First-principles data

## clean α-Al2O3(0001) surface, ordered monolayer of the carboxylic acid C13H10O2 (R-COOH → RCOO* + H*, R = biphenyl-4-yl, H* on a surface anion), 5.11 molecules per nm², 2 per cell
rev-vdW-DF2 results
remark: this kind of calculation missed its lab check; such changes were mostly too negative
work function change upon coating (vacuum level shift, no band bending): -1.02 eV

## bare Cu(111), ordered monolayer of the thiol C8H18S (R-SH → RS* + ½ H2, R = octyl), 5.21 molecules per nm², 2 per cell
r2SCAN+rVV10 on rev-vdW-DF2 geometries results
remark: this kind of calculation missed its lab check; without the metal adatoms that real thiolates bind; such changes were mostly too negative
change in work function after coating (Δφ): -1.45 eV

## unmodified HfO2(-111) in the monoclinic phase, ordered monolayer of the alcohol C18H38O (R-OH → RO* + H*, R = octadecyl, H* on a surface anion), 2.29 molecules per nm², 1 per cell
BEEF-vdW on rev-vdW-DF2 geometries results
remark: this kind of calculation missed its lab check; such changes were mostly too negative
work function change upon coating (vacuum level shift, no band bending): -0.56 eV

## adsorbate-free Ru(0001) surface, ordered monolayer of the carboxylic acid C13H26O2 (R-COOH → RCOO* + ½ H2, R = dodecyl), 4.54 molecules per nm², 2 per cell
BEEF-vdW on rev-vdW-DF2 geometries results
remark: this kind of calculation missed its lab check; such changes were mostly too negative
change in work function after coating (Δφ): -1.32 eV

## unmodified WO3(001) in the monoclinic phase, ordered monolayer of the sulfonic acid C12H26O3S (R-SO3H → RSO3* + H*, R = dodecyl, H* on a surface anion), 3.69 molecules per nm², 2 per cell
BEEF-vdW on rev-vdW-DF2 geometries results
remark: this kind of calculation missed its lab check; such changes were mostly too negative; protons moved, so the layer isn't quite the equation's product
work function change upon coating (vacuum level shift, no band bending): -0.65 eV

## clean TiO2 anatase (101), ordered monolayer of the thiol C2H6S (R-SH → RS* + H*, R = ethyl, H* on a surface anion), 3.45 molecules per nm², 2 per cell
optB88-vdW on rev-vdW-DF2 geometries results
remark: this kind of calculation missed its lab check; such changes were mostly too negative; protons moved, so the layer isn't quite the equation's product
work function change upon coating (vacuum level shift, no band bending): -1.57 eV

## unfunctionalized TiN(100), ordered monolayer of the phosphonic acid C4H11O3P (R-PO(OH)2 → RPO3H* + ½ H2, R = butyl), 3.74 molecules per nm², 1 per cell
r2SCAN+rVV10 on rev-vdW-DF2 geometries results
remark: this kind of calculation missed its lab check; such changes were mostly too negative
change in work function after coating (Δφ): 0.56 eV

## adsorbate-free W(110) surface, ordered monolayer of the thiol C11H24S (R-SH → RS* + ½ H2, R = undecyl), 4.04 molecules per nm², 2 per cell
r2SCAN+rVV10 on rev-vdW-DF2 geometries results
remark: this kind of calculation missed its lab check; such changes were mostly too negative
change in work function after coating (Δφ): -2.14 eV

## adsorbate-free Co(0001) surface, ordered monolayer of the phosphonic acid C11H23O3P (R-PO(OH)2 → RPO3H* + ½ H2, R = undec-10-enyl), 4.76 molecules per nm², 1 per cell
rev-vdW-DF2 results
remark: this kind of calculation missed its lab check; such changes were mostly too negative
change in work function after coating (Δφ): -1.34 eV

## bare Mo(110), ordered monolayer of the amine C4H11N (R-NH2 → RNH2*, R = butyl), 4.77 molecules per nm², 1 per cell
r2SCAN+rVV10 on rev-vdW-DF2 geometries results
remark: this kind of calculation missed its lab check; such changes were mostly too negative
change in work function after coating (Δφ): -2.76 eV